Computed values

Task: estimate the r2SCAN result for the Σ13 (510)[001] symmetric tilt grain boundary in bcc W.
Answer: minimum W-W distance 2.57 Å